Simulation summary

crystal & symmetry & case & method & remark & isotropic hyperfine coupling constant of ⁶⁷Zn [MHz] & axial hyperfine parameter b(⁶⁷Zn) (where A∥ = a + 2b) [MHz] \\
\hline
wurtzite ZnO & P63mc & Li on Zn's site next to N on O's site, charge -1, spin 1/2, about C3v symmetry, nucleus: Zn with 4 O at 1.97 to 2.00 Å, 2.99 Å from the atom with the most spin & r²SCAN on HSE06 geometries & the isotropic part lacks core polarization & -4.50 & 0.30 \\
diamond-cubic Ge & - & Zn(i), at the measured lattice, charge +1, spin 1/2, about Td symmetry, nucleus: Zn with 10 Ge at 2.56 to 2.88 Å, part of the defect and with the most spin & DFT-HSE06 & probably depends on the cell's size; the isotropic part lacks core polarization & 853 & 0.00 \\